DFT results

HSE06 hybrid DFT predicts that rhombohedral NaLiSn2Cl6 (R3, no. 146) has a formation enthalpy of -1.40 eV/atom. SevenNet-l3i5 (machine-learned potential) gives trigonal TiW5 (P-3m1, no. 164) a volume per atom of 16.1 Å3/atom. HSE06+D3 gives triclinic GaBr2I (P-1, no. 2) (at 8 GPa) a calculated energy gap of 3.09 eV. SevenNet-0 (machine-learned potential) predicts that monoclinic KBaBO3 (C2/m, no. 12) has a frequency of the lowest Γ-point optical mode (negative values denote imaginary frequencies) of 48.23 cm-1.